Ti$_{3}$C$_{2}$Sb (P6$_{3}$/mmc, hexagonal) by r2SCAN → L* (CIELAB colour) 72, colour parameter a* 10, color parameter b* 1, C*$_{ab}$ 10
La3Pd2Zn4 (C2/m) by r2SCAN → L* (CIELAB colour) 82, colour parameter a* 3, color parameter b* 16, C*$_{ab}$ 17
Zr2NH2 (P-3m1) by r2SCAN → L* (CIELAB colour) 81, colour parameter a* 4, color parameter b* 7, C*$_{ab}$ 8
Mg$_{4}$Pd$_{7}$Si$_{6}$ (Im$\bar{3}$m, cubic) by r2SCAN → L* (CIELAB colour) 85, colour parameter a* 0.00, color parameter b* 7, C*$_{ab}$ 7
Y$_{2}$NbIr$_{4}$Ga$_{3}$ (P$\bar{4}$m2, tetragonal) by r2SCAN → L* (CIELAB colour) 75, colour parameter a* 0.00, color parameter b* -1, C*$_{ab}$ 1
SrMg$_{2}$Au$_{2}$Ga$_{2}$ (R$\bar{3}$m, rhombohedral) by r2SCAN → L* (CIELAB colour) 74, colour parameter a* 8, color parameter b* 5, C*$_{ab}$ 9
CaPd$_{2}$Al$_{2}$ (I4/mmm, tetragonal) by r2SCAN → L* (CIELAB colour) 93, colour parameter a* -4, color parameter b* 14, C*$_{ab}$ 14
Pd$_{2}$AuGa (P4/mmm, tetragonal) by r2SCAN → L* (CIELAB colour) 84, colour parameter a* -1, color parameter b* 6, C*$_{ab}$ 6
Pd$_{4}$AgAl (P4/mmm, tetragonal) by r2SCAN → L* (CIELAB colour) 79, colour parameter a* 2, color parameter b* 3, C*$_{ab}$ 4
Sr2Ag3ZnIn4 (P-4m2) by r2SCAN → L* (CIELAB colour) 87, colour parameter a* -7, color parameter b* 16, C*$_{ab}$ 17
MnPdAuIn (F-43m) by r2SCAN → L* (CIELAB colour) 76, colour parameter a* 23, color parameter b* 20, C*$_{ab}$ 30
BaCaGa$_{2}$Si$_{2}$ (P6$_{3}$/mmc, hexagonal) by r2SCAN → L* (CIELAB colour) 73, colour parameter a* -5, color parameter b* 7, C*$_{ab}$ 8
LaNiCuAl$_{2}$ (P4/nmm, tetragonal) by r2SCAN → L* (CIELAB colour) 78, colour parameter a* 4, color parameter b* 2, C*$_{ab}$ 4
Ba$_{2}$In$_{2}$Sn$_{7}$ (C2/m, monoclinic) by r2SCAN → L* (CIELAB colour) 81, colour parameter a* 1, color parameter b* -1, C*$_{ab}$ 1
Au$_{4}$In$_{2}$Sn (R$\bar{3}$m, rhombohedral) by r2SCAN → L* (CIELAB colour) 93, colour parameter a* 0.00, color parameter b* 3, C*$_{ab}$ 3
Ca8Mg2Cu (C2/m) by r2SCAN → L* (CIELAB colour) 85, colour parameter a* 0.00, color parameter b* 13, C*$_{ab}$ 13
Cu$_{2}$Al$_{5}$ (C2/c, monoclinic) by r2SCAN → L* (CIELAB colour) 90, colour parameter a* 1, color parameter b* -3, C*$_{ab}$ 3
SmZnSn (P63/mmc) by r2SCAN → L* (CIELAB colour) 76, colour parameter a* 5, color parameter b* 0.00, C*$_{ab}$ 5
Hf6Al7 (R-3m) by r2SCAN → L* (CIELAB colour) 81, colour parameter a* 0.00, color parameter b* 4, C*$_{ab}$ 4
MgPdCuSi (F$\bar{4}$3m, cubic) by r2SCAN → L* (CIELAB colour) 71, colour parameter a* -7, color parameter b* -7, C*$_{ab}$ 10
Sr2SnSi2 (Cmmm) by r2SCAN → L* (CIELAB colour) 69, colour parameter a* 3, color parameter b* -5, C*$_{ab}$ 6
ZrPt2Zn2 (I4/mmm) by r2SCAN → L* (CIELAB colour) 77, colour parameter a* -2, color parameter b* 6, C*$_{ab}$ 6
BaNiRhSn$_{2}$ (I$\bar{4}$m2, tetragonal) by r2SCAN → L* (CIELAB colour) 73, colour parameter a* -1, color parameter b* 5, C*$_{ab}$ 5
Hf4PdCuP2 (Pm) by r2SCAN → L* (CIELAB colour) 71, colour parameter a* 3, color parameter b* 2, C*$_{ab}$ 4